rhombohedral Ba2CuZn (R3m, no. 160) | r²SCAN | net spin moment: 0.0 μB per atom
rhombohedral BiSb3O6 (R-3m, no. 166) | r²SCAN+rVV10 | net spin moment: 0.0 μB per atom
hexagonal ordered W0.75Mo0.25Te2 (P-6m2, no. 187) | r²SCAN+D4 | net spin moment: 0.0 μB per atom
SrCaO2 (P63/mmc) | r²SCAN | net spin moment: 0.0 μB per atom